[r2SCAN+rVV10] one Rh atom on a free-standing octahedral (1T) HfS2 monolayer missing one S atom from the upper face and a nearest S atom from the lower face, where it lands (remark: the spin state depends on the k-mesh): Hirshfeld magnetic moment of Rh = 0.01 Bohr magnetons, total magnetization = 1 Bohr magnetons
[r2SCAN+rVV10] single Rh adatom on suspended graphene with one C vacancy, biaxially stretched by 2%, at the transition state for passing through (remark: the spin state depends on the k-mesh): Hirshfeld magnetic moment of Rh = 0.04 Bohr magnetons, total magnetization = 0 Bohr magnetons
[r2SCAN+rVV10] one Rh atom on a substrate-free 1T-HfSe2 single layer with an isolated Se vacancy in the upper atomic plane of Se, where it lands from below (remark: the spin state depends on the k-mesh): Hirshfeld magnetic moment of Rh = 0.00 Bohr magnetons, total magnetization = 1 Bohr magnetons